Computed values

Cs$_{2}$O(0001)/Ge(111) interface | r2SCAN+rVV10 | work of separation 0.712 J/m² | shortest distance across 3.85 Å | interface dipole -2.99 eV
LaMgGa in P-62m, partner: Mg(0001), face: (1 1 1) | r²SCAN | work of adhesion to Mg(0001) by r2SCAN 1.23 J/m² | wetting ratio with Mg(0001) by r2SCAN 1.005
LuIr$_{2}$(110)/Ti$_{3}$AlC(110) interface | r2SCAN+rVV10 | work of separation 5.98 J/m² | shortest distance across 2.44 Å | contact potential 1.55 eV
orthorhombic HfFe$_{2}$Si$_{2}$ in Pbcm | r²SCAN | smallest cell that fits MgO(001) within 2% 221 Å² | strain at the best simple match to MgO(001) 15.8 %
InP(110)/LaYO$_{3}$(100) interface | r2SCAN+rVV10 | work of separation 1.36 J/m² | shortest distance across 2.12 Å | interface dipole 1.18 eV
MgGeP$_{2}$(001) with a ScAlN$_{2}$(010) [wurtzite (10-10)] overlayer | r2SCAN+rVV10 with HSE06 band edges | valence offset (film less substrate) -1.76 eV | conduction offset (film less substrate) 0.365 eV
Sr(10$\bar{1}$0)/InP(110) interface, fit 4 | r2SCAN+rVV10 | shortest distance across 2.89 Å | interface dipole -1.66 eV
HfH$_{2}$(101)/Sn(101) interface, fit 4 | r2SCAN+rVV10 | work of separation 1.77 J/m² | shortest distance across 2.79 Å | contact potential -0.382 eV
LaPd$_{3}$(111)/Ba$_{2}$HfS$_{4}$(001) interface | r2SCAN+rVV10 | shortest distance across 2.52 Å | interface dipole 0.632 eV
Fm-3m K2Se(110) on F-43m GaAs(100), fit 2 | r2SCAN+rVV10 | work of separation 0.582 J/m² | shortest distance across 2.38 Å | interface dipole -1.45 eV
K(100)/Ba$_{2}$ZrS$_{4}$(001) interface | r2SCAN+rVV10 | shortest distance across 2.97 Å | interface dipole -0.692 eV
HoRh(100)/AgCd$_{2}$GaS$_{4}$(100) interface | r2SCAN+rVV10 | shortest distance across 2.57 Å | interface dipole -1.02 eV